First-principles data

optB88-vdW//rev-vdW-DF2 run on the reaction Mo(CH2CHCH2)Cp(CO)2(g) + 8 H2O(g) → Mo(s) + 10 CO(g) + 13 H2(g) (remark: this method missed its lab check, putting depositions too far uphill) finished: electronic reaction energy = 14.10 eV, reaction free energy with each gas at 1 bar (200 °C) = 2.31 eV, reaction free energy with each gas at 1 bar (300 °C) = 0.46 eV, reaction free energy with each gas at 1 bar (400 °C) = -1.42 eV
r²SCAN+rVV10//rev-vdW-DF2 run on heterogeneous reaction RuO4(gas) + 4 H2(gas) → Ru(solid) + 4 H2O(gas) (remark: this method missed its lab check, putting depositions too far uphill) finished: electronic reaction energy = -7.19 eV, reaction free energy with each gas at 1 bar (200 °C) = -6.22 eV, reaction free energy with each gas at 1 bar (300 °C) = -6.18 eV, reaction free energy with each gas at 1 bar (400 °C) = -6.12 eV